DFT results

CaRhB4 (space group Cmmm) was studied in r²SCAN (remark: metallic, and in good metals electrons carry most of the heat), where its Pugh's ratio B/G equals 1.18, its compressional wave velocity equals 9.04 km s⁻¹, its transverse sound velocity equals 5.70 km s⁻¹, its average elastic wave velocity vm equals 6.27 km s⁻¹, its θD equals 864 K and its minimum lattice thermal conductivity equals 2.4 W/(m·K).

Within r²SCAN, Rb8ZrMo6O24 (space group C2/m) is found to have a Pugh's ratio B/G of 2.52, a compressional wave velocity of 3.27 km s⁻¹, a transverse sound velocity of 1.66 km s⁻¹, an average elastic wave velocity vm of 1.86 km s⁻¹, a θD of 210 K and a minimum lattice thermal conductivity of 0.53 W/(m·K).

Within r2SCAN+rVV10, In2CrZr2Se6 (space group C2/m) is found to have a Pugh's ratio B/G of 2.04, a compressional wave velocity of 3.29 km s⁻¹, a transverse sound velocity of 1.79 km s⁻¹, an average elastic wave velocity vm of 2.00 km s⁻¹, a θD of 201 K and a minimum lattice thermal conductivity of 0.44 W/(m·K).

Within r2SCAN+U, CrSn2V3(PO4)6 (space group P1) is found to have a Pugh's ratio B/G of 1.19, a compressional wave velocity of 5.61 km s⁻¹, a transverse sound velocity of 3.53 km s⁻¹, an average elastic wave velocity vm of 3.89 km s⁻¹, a θD of 496 K and a minimum lattice thermal conductivity of 1.3 W/(m·K).

Within r2SCAN+rVV10, CuGa2(SeO3)4 (space group P21/c) is found to have a Pugh's ratio B/G of 1.55, a compressional wave velocity of 3.48 km s⁻¹, a transverse sound velocity of 2.05 km s⁻¹, an average elastic wave velocity vm of 2.27 km s⁻¹, a θD of 284 K and a minimum lattice thermal conductivity of 0.74 W/(m·K).

Within r2SCAN+rVV10, Ba2GaSnP (space group P21/m) is found to have a Pugh's ratio B/G of 1.75, a compressional wave velocity of 3.48 km s⁻¹, a transverse sound velocity of 1.98 km s⁻¹, an average elastic wave velocity vm of 2.20 km s⁻¹, a θD of 201 K and a minimum lattice thermal conductivity of 0.39 W/(m·K).

Pd4AgSn (space group C2/m) was studied in r²SCAN (remark: metallic, and in good metals electrons carry most of the heat), where its Pugh's ratio B/G equals 3.89, its compressional wave velocity equals 4.30 km s⁻¹, its transverse sound velocity equals 1.88 km s⁻¹, its average elastic wave velocity vm equals 2.12 km s⁻¹, its θD equals 251 K and its minimum lattice thermal conductivity equals 0.71 W/(m·K).

Within r2SCAN+U, SrNi(SO4)2 (space group R-3) is found to have a Pugh's ratio B/G of 1.59, a compressional wave velocity of 5.60 km s⁻¹, a transverse sound velocity of 3.27 km s⁻¹, an average elastic wave velocity vm of 3.63 km s⁻¹, a θD of 477 K and a minimum lattice thermal conductivity of 1.3 W/(m·K).

Within r²SCAN, Zn4V2O9 (space group P21) is found to have a Pugh's ratio B/G of 3.06, a compressional wave velocity of 5.85 km s⁻¹, a transverse sound velocity of 2.79 km s⁻¹, an average elastic wave velocity vm of 3.14 km s⁻¹, a θD of 408 K and a minimum lattice thermal conductivity of 1.2 W/(m·K).

Within r2SCAN+rVV10, TeSe (space group P212121) is found to have a Pugh's ratio B/G of 2.24, a compressional wave velocity of 1.82 km s⁻¹, a transverse sound velocity of 0.96 km s⁻¹, an average elastic wave velocity vm of 1.08 km s⁻¹, a θD of 98 K and a minimum lattice thermal conductivity of 0.20 W/(m·K).

Within r2SCAN+rVV10, BaY2S4 (space group Pnma) is found to have a Pugh's ratio B/G of 1.86, a compressional wave velocity of 5.23 km s⁻¹, a transverse sound velocity of 2.93 km s⁻¹, an average elastic wave velocity vm of 3.26 km s⁻¹, a θD of 330 K and a minimum lattice thermal conductivity of 0.71 W/(m·K).

Sr2IrPt3Ga4 (space group P-4m2) was studied in r²SCAN (remark: metallic, and in good metals electrons carry most of the heat), where its Pugh's ratio B/G equals 2.95, its compressional wave velocity equals 3.94 km s⁻¹, its transverse sound velocity equals 1.90 km s⁻¹, its average elastic wave velocity vm equals 2.14 km s⁻¹, its θD equals 237 K and its minimum lattice thermal conductivity equals 0.60 W/(m·K).